| crystal | space group | system | method | remark | vacuum work function [eV] | expt. |
|---|---|---|---|---|---|---|
| orthorhombic MoWGeSi₃ | No. 38 | (010) surface, thickness t = 4.6 Å | PBE | - | 4.37 | - |
| tetragonal Y₃LaP₄ | No. 139 | (100) surface, thickness t = 8.7 Å | PBE | - | 3.69 | - |
| SrSi2 | - | (001) film, about 8 Å thick, with Pb for the outermost Si | PBEsol | - | 3.70 | - |
| monoclinic PtMoS₃Se | No. 6 | free-standing 2D crystal, layer count 3 | optB88-vdW | doubtful | 5.58 | - |
| cubic InCdNiLi | No. 216 | (110) surface, thickness t = 9.0 Å | PBEsol | - | 4.18 | - |
| bcc indium | - | (110) surface, thickness t = 8.1 Å | RPBE | - | 3.77 | In (I4/mmm): work function = 4.1 eV |
| hexagonal rhodium monoboride | No. 194 | (101̄0) surface, thickness t = 11.6 Å | PBEsol | - | 4.47 | - |
| WGeSi | - | film with its surfaces parallel to the (001) planes, film thickness ca. 12 Å, Miller indices {101} in the underlying tetragonal lattice, Pd substitution at the outermost Ge positions | PBE | - | 4.51 | - |